Calculated properties

DFT-r2SCAN gives Sc3Cu4Ge4 (Immm) a volume of 15.7 Å³ per atom.
DFT-r2SCAN predicts that Li2ZnWO5 (P4/nmm) has an energy of formation of -2.19 eV per atom.